{"formula": "Sc2MgS (scandium magnesium sulfide)", "sg": "R-3m", "xc": "DFT-r2SCAN", "worst-axis resistivity scaling figure of merit ρ_0 × λ [×10⁻¹⁶ Ω m²]": 18.5}
{"formula": "Ra2EuUO6", "sg": "P21/c", "xc": "DFT-r2SCAN", "worst-axis resistivity scaling figure of merit ρ_0 × λ [×10⁻¹⁶ Ω m²]": 543, "spin polarisation of the current [%]": 100}
{"formula": "NbNi2SeTe", "sg": "Pnma", "xc": "r²SCAN+rVV10", "worst-axis resistivity scaling figure of merit ρ_0 × λ [×10⁻¹⁶ Ω m²]": 315}
{"formula": "intermetallic Ba2AuZn5", "sg": "Cmcm", "xc": "DFT-r2SCAN", "worst-axis resistivity scaling figure of merit ρ_0 × λ [×10⁻¹⁶ Ω m²]": 38.7}
{"formula": "intermetallic Mg7Ag12Ga", "sg": "R3m", "xc": "DFT-r2SCAN", "worst-axis resistivity scaling figure of merit ρ_0 × λ [×10⁻¹⁶ Ω m²]": 15.7}
{"formula": "intermetallic CoRh6Ga", "sg": "C2/m", "xc": "DFT-r2SCAN", "worst-axis resistivity scaling figure of merit ρ_0 × λ [×10⁻¹⁶ Ω m²]": 20.9}
{"formula": "Ti4PdAl5", "sg": "P4/mmm", "xc": "DFT-r2SCAN", "worst-axis resistivity scaling figure of merit ρ_0 × λ [×10⁻¹⁶ Ω m²]": 25.7}
{"formula": "NaLi4F6 (sodium lithium fluoride)", "sg": "Cmcm", "xc": "DFT-r2SCAN", "worst-axis resistivity scaling figure of merit ρ_0 × λ [×10⁻¹⁶ Ω m²]": 274, "spin polarisation of the current [%]": -100}
{"formula": "Ca3Ni2Ga4", "sg": "C2/m", "xc": "DFT-r2SCAN", "worst-axis resistivity scaling figure of merit ρ_0 × λ [×10⁻¹⁶ Ω m²]": 39.0}
{"formula": "Cr5Rh6As (chromium rhodium arsenide)", "sg": "Immm", "xc": "DFT-r2SCAN", "worst-axis resistivity scaling figure of merit ρ_0 × λ [×10⁻¹⁶ Ω m²]": 50.7}
{"formula": "CaPd3Sb (calcium palladium antimonide)", "sg": "Imma", "xc": "DFT-r2SCAN", "worst-axis resistivity scaling figure of merit ρ_0 × λ [×10⁻¹⁶ Ω m²]": 38.1}
{"formula": "intermetallic La5Cu3", "sg": "P4/mmm", "xc": "DFT-r2SCAN", "worst-axis resistivity scaling figure of merit ρ_0 × λ [×10⁻¹⁶ Ω m²]": 200}